First-principles data

CdZnSe2 [Pnma], (001) surface, ending in Se over Cd, from the bulk band edges by r²SCAN+rVV10 → ionization energy 5.70 eV
La3WO9B(10-10) [P63, #173], outermost layer 2 O, subsurface O, from the bulk band edges by DFT (r2SCAN) → ionization energy 7.21 eV
Si2BAs(112) [I-42d, #122], outermost layer Si, subsurface Si and BAs, from the bulk band edges by hybrid DFT (HSE06) → ionization energy 5.48 eV
ordered SnSe0.75S0.25(10-1) [Pm, #6], outermost layer Sn, subsurface Se and S, from the bulk band edges by r²SCAN+rVV10 → ionization energy 4.96 eV
InTeS [P21/c], (110) surface, ending in Te over 2 S, from the bulk band edges by r²SCAN+rVV10 → ionization energy 5.06 eV
Gd3NbO7 [P-1], (-112) surface, ending in O over O and O, from the bulk band edges by DFT (r2SCAN) → ionization energy 6.29 eV
AlAg2AsSe4(110) [I-4, #82], outermost layer AgAlSe2, subsurface Se, from the bulk band edges by hybrid DFT (HSE06) → ionization energy 5.53 eV
InFe4BaO7(001) [P21, #4], outermost layer O, subsurface Fe, O and Fe, from the bulk band edges by hybrid DFT (HSE06) → ionization energy 5.25 eV
Nb2CaO6(010) [Pbcn, #60], outermost layer 2 O, subsurface 2 O and 2 O, from the bulk band edges by hybrid DFT (HSE06) → ionization energy 8.66 eV
Y3Cu3Sb4 [I-43d], (211) surface, ending in Cu over Sb, from the bulk band edges by DFT (r2SCAN) → ionization energy 5.11 eV
GeAsSe [C2/m], (100) surface, ending in Se over As, from the bulk band edges by r²SCAN+rVV10 → ionization energy 4.98 eV
V4O3F9(001) [C2, #5], outermost layer a half layer of O, subsurface F, from the bulk band edges by r²SCAN+U → ionization energy 7.50 eV